{"formula": "PrLaTl2S4", "sg": "P2/m", "xc": "r2SCAN+rVV10 shifted to the HSE06 gap", "static refractive index n(0)": 2.56, "high-frequency relative permittivity": 6.53, "optical constant n at 589 nm": 2.74, "birefringence in the long-wavelength limit": 0.008, "birefringence (λ = 589 nm)": 0.012, "energy at which direct absorption first reaches 1 per micrometre [eV]": 3.11}
{"formula": "BeNaH3", "sg": "P21/c", "xc": "r2SCAN shifted to the HSE06 gap", "static refractive index n(0)": 1.62, "high-frequency relative permittivity": 2.61, "optical constant n at 589 nm": 1.64, "birefringence in the long-wavelength limit": 0.047, "birefringence (λ = 589 nm)": 0.054, "Abbe number Vd": 31}
{"formula": "Ta2Sb2S7", "sg": "Imm2", "xc": "r2SCAN+rVV10 shifted to the HSE06 gap", "static refractive index n(0)": 3.51, "high-frequency relative permittivity": 12.3, "optical constant n at 589 nm": 3.41, "birefringence in the long-wavelength limit": 0.619, "birefringence (λ = 589 nm)": 2.075, "energy at which direct absorption first reaches 1 per micrometre [eV]": 1.01}
{"formula": "CdLiFrTe2", "sg": "I-4m2", "xc": "r2SCAN shifted to the HSE06 gap + spin-orbit coupling", "static refractive index n(0)": 2.40, "high-frequency relative permittivity": 5.74, "optical constant n at 589 nm": 2.67, "birefringence in the long-wavelength limit": 0.032, "birefringence (λ = 589 nm)": 0.046, "energy at which direct absorption first reaches 1 per micrometre [eV]": 2.05}
{"formula": "CaTi2O9P2", "sg": "Pnma", "xc": "r2SCAN+U shifted to the HSE06 gap", "static refractive index n(0)": 1.76, "high-frequency relative permittivity": 3.10, "optical constant n at 589 nm": 1.80, "birefringence in the long-wavelength limit": 0.031, "birefringence (λ = 589 nm)": 0.025, "energy at which direct absorption first reaches 1 per micrometre [eV]": 2.57}
{"formula": "cesium carbonate", "sg": "Pnma", "xc": "r2SCAN shifted to the HSE06 gap", "static refractive index n(0)": 1.59, "high-frequency relative permittivity": 2.54, "optical constant n at 589 nm": 1.61, "birefringence in the long-wavelength limit": 0.079, "birefringence (λ = 589 nm)": 0.085, "Abbe number Vd": 57}
{"formula": "C10H20N2NiS4", "sg": "P21/c", "xc": "r2SCAN+rVV10 shifted to the HSE06 gap", "static refractive index n(0)": 1.80, "high-frequency relative permittivity": 3.23, "optical constant n at 589 nm": 1.85, "birefringence in the long-wavelength limit": 0.200, "birefringence (λ = 589 nm)": 0.228, "Abbe number Vd": 21}
{"formula": "Sb2O3", "sg": "Pccn", "xc": "r2SCAN shifted to the HSE06 gap", "static refractive index n(0)": 2.16, "high-frequency relative permittivity": 4.68, "optical constant n at 589 nm": 2.25, "birefringence in the long-wavelength limit": 0.154, "birefringence (λ = 589 nm)": 0.177, "Abbe number Vd": 17, "measured": "refractive index = 2.35 (orthorhombic, at 589 nm), size of the birefringence = 0.17 (valentinite, single crystal)"}
{"formula": "C40H26Br2", "sg": "C2", "xc": "r2SCAN+rVV10 shifted to the HSE06 gap", "static refractive index n(0)": 1.91, "high-frequency relative permittivity": 3.65, "optical constant n at 589 nm": 2.03, "birefringence in the long-wavelength limit": 0.336, "birefringence (λ = 589 nm)": 0.472, "Abbe number Vd": 8.1}
{"formula": "La2RaBr8", "sg": "C2/m", "xc": "r2SCAN+rVV10 shifted to the HSE06 gap", "static refractive index n(0)": 1.99, "high-frequency relative permittivity": 3.95, "optical constant n at 589 nm": 2.04, "birefringence in the long-wavelength limit": 0.056, "birefringence (λ = 589 nm)": 0.061, "Abbe number Vd": 27}
{"formula": "LiMnHfS4", "sg": "Imma", "xc": "r2SCAN shifted to the HSE06 gap", "static refractive index n(0)": 2.99, "high-frequency relative permittivity": 8.97, "optical constant n at 589 nm": 2.38, "birefringence in the long-wavelength limit": 0.173, "birefringence (λ = 589 nm)": 0.585, "energy at which direct absorption first reaches 1 per micrometre [eV]": 1.24}
{"formula": "Mo2CuBiO8", "sg": "P1", "xc": "r2SCAN shifted to the HSE06 gap + spin-orbit coupling", "static refractive index n(0)": 2.68, "high-frequency relative permittivity": 7.19, "optical constant n at 589 nm": 3.19, "birefringence in the long-wavelength limit": 0.564, "birefringence (λ = 589 nm)": 1.059, "energy at which direct absorption first reaches 1 per micrometre [eV]": 1.83}
{"formula": "TlK3Cs2Cl6", "sg": "C2/m", "xc": "r2SCAN shifted to the HSE06 gap + spin-orbit coupling", "static refractive index n(0)": 1.65, "high-frequency relative permittivity": 2.74, "optical constant n at 589 nm": 1.68, "birefringence in the long-wavelength limit": 0.011, "birefringence (λ = 589 nm)": 0.013, "Abbe number Vd": 32}
{"formula": "Ba2Pu3O8", "sg": "C2/m", "xc": "r2SCAN shifted to the HSE06 gap", "static refractive index n(0)": 2.02, "high-frequency relative permittivity": 4.06, "optical constant n at 589 nm": 2.13, "birefringence in the long-wavelength limit": 0.261, "birefringence (λ = 589 nm)": 0.368, "energy at which direct absorption first reaches 1 per micrometre [eV]": 2.66}
{"formula": "PaGa2NaCl8", "sg": "P2/m", "xc": "r2SCAN+rVV10 shifted to the HSE06 gap", "static refractive index n(0)": 1.93, "high-frequency relative permittivity": 3.74, "optical constant n at 589 nm": 2.31, "birefringence in the long-wavelength limit": 0.095, "birefringence (λ = 589 nm)": 0.411, "energy at which direct absorption first reaches 1 per micrometre [eV]": 2.11}
{"formula": "GaN2H6Cl3", "sg": "C2/m", "xc": "r2SCAN+rVV10 shifted to the HSE06 gap", "static refractive index n(0)": 1.72, "high-frequency relative permittivity": 2.97, "optical constant n at 589 nm": 1.75, "birefringence in the long-wavelength limit": 0.089, "birefringence (λ = 589 nm)": 0.097, "Abbe number Vd": 45}
{"formula": "C2H3N3S", "sg": "P21/c", "xc": "r2SCAN+rVV10 shifted to the HSE06 gap", "static refractive index n(0)": 1.86, "high-frequency relative permittivity": 3.45, "optical constant n at 589 nm": 1.91, "birefringence in the long-wavelength limit": 0.257, "birefringence (λ = 589 nm)": 0.274, "Abbe number Vd": 24}
{"formula": "Y2O6Se", "sg": "I41/acd", "xc": "r2SCAN shifted to the HSE06 gap", "static refractive index n(0)": 1.90, "high-frequency relative permittivity": 3.62, "optical constant n at 589 nm": 1.93, "birefringence in the long-wavelength limit": 0.032, "birefringence (λ = 589 nm)": 0.036, "Abbe number Vd": 45}
{"formula": "RuY3O7", "sg": "Amm2", "xc": "r2SCAN shifted to the HSE06 gap", "static refractive index n(0)": 2.26, "high-frequency relative permittivity": 5.10, "optical constant n at 589 nm": 2.41, "birefringence in the long-wavelength limit": 0.012, "birefringence (λ = 589 nm)": 0.041, "energy at which direct absorption first reaches 1 per micrometre [eV]": 2.54}
{"formula": "FrHg3Cl7", "sg": "C2/m", "xc": "r2SCAN+rVV10 shifted to the HSE06 gap", "static refractive index n(0)": 1.93, "high-frequency relative permittivity": 3.72, "optical constant n at 589 nm": 1.98, "birefringence in the long-wavelength limit": 0.279, "birefringence (λ = 589 nm)": 0.310, "Abbe number Vd": 23}
{"formula": "Na3Sr3Sb2As", "sg": "P-62m", "xc": "r2SCAN+rVV10 shifted to the HSE06 gap", "static refractive index n(0)": 2.83, "high-frequency relative permittivity": 7.99, "optical constant n at 589 nm": 3.61, "birefringence in the long-wavelength limit": 0.003, "birefringence (λ = 589 nm)": 0.044, "energy at which direct absorption first reaches 1 per micrometre [eV]": 1.70}
{"formula": "In2CuAgS4", "sg": "I-42m", "xc": "r2SCAN shifted to the HSE06 gap", "static refractive index n(0)": 2.65, "high-frequency relative permittivity": 7.00, "optical constant n at 589 nm": 2.69, "birefringence in the long-wavelength limit": 0.068, "birefringence (λ = 589 nm)": 0.194, "energy at which direct absorption first reaches 1 per micrometre [eV]": 1.10}
{"formula": "RhCsTeO6", "sg": "P312", "xc": "r2SCAN shifted to the HSE06 gap", "static refractive index n(0)": 2.13, "high-frequency relative permittivity": 4.55, "optical constant n at 589 nm": 2.09, "birefringence in the long-wavelength limit": 0.269, "birefringence (λ = 589 nm)": 0.653, "energy at which direct absorption first reaches 1 per micrometre [eV]": 1.88}
{"formula": "LaCoB3O7", "sg": "Cmme", "xc": "r2SCAN+U shifted to the HSE06 gap", "static refractive index n(0)": 1.86, "high-frequency relative permittivity": 3.45, "optical constant n at 589 nm": 1.88, "birefringence in the long-wavelength limit": 0.019, "birefringence (λ = 589 nm)": 0.020, "Abbe number Vd": 56}